{"formula": "LaYCu2Si2", "sg": "P-3m1, No. 164", "case": "(10-12)-oriented surface, top layer Si, then Cu", "xc": "r²SCAN", "electron work function [eV]": 3.3}
{"formula": "ScTi2N3", "sg": "Immm, No. 71", "case": "(0 1 1)-oriented surface, top layer Sc, then N", "xc": "r²SCAN", "electron work function [eV]": 3.2}
{"formula": "A15 V3Pd", "case": "(1 0 0)-oriented surface, top layer a half-occupied layer of V, then V2Pd", "xc": "r²SCAN", "electron work function [eV]": 4.3}
{"formula": "Sr11In7", "sg": "Fm-3m, No. 225", "case": "(1 1 1)-oriented surface, top layer In, then 3 Sr", "xc": "r²SCAN", "electron work function [eV]": 2.9}
{"formula": "CuZr5S10", "sg": "P1, No. 1", "case": "(0 1 -1)-oriented surface, top layer 5 S, then 5 Zr, 5 S and Cu", "xc": "r²SCAN", "electron work function [eV]": 5.2}
{"formula": "C15b MgCu4Sn", "case": "(1 1 0)-oriented surface, top layer a half-occupied layer of Cu, then MgCu2Sn", "xc": "r²SCAN", "electron work function [eV]": 4.2}
{"formula": "SrCaGa2N2", "sg": "P4mm", "case": "(100) surface, ending in half a plane of SrGaN over CaGaN", "xc": "r²SCAN", "electron work function [eV]": 2.7}
{"formula": "CaAl2Ge2", "sg": "P-3m1, No. 164", "case": "(10-11)-oriented surface, top layer Al, then Ge", "xc": "r²SCAN", "electron work function [eV]": 3.6}
{"formula": "CaMg4Ag", "sg": "Pmma, No. 51", "case": "(1 0 1)-oriented surface, top layer Mg, then Ca", "xc": "r²SCAN", "electron work function [eV]": 3.2}
{"formula": "PrCuCd", "sg": "P-62m, No. 189", "case": "(11-21)-oriented surface, top layer CuCd, then Pr", "xc": "r²SCAN", "electron work function [eV]": 3.7}
{"formula": "CaAuGa6", "sg": "P4/mmm, No. 123", "case": "(0 0 1)-oriented surface, top layer Ga, then 2 Ga", "xc": "r²SCAN", "electron work function [eV]": 4.3}
{"formula": "BaPt2Sn2", "sg": "P21/m, No. 11", "case": "(1 0 0)-oriented surface, top layer Sn, then Pt", "xc": "r²SCAN", "electron work function [eV]": 3.7}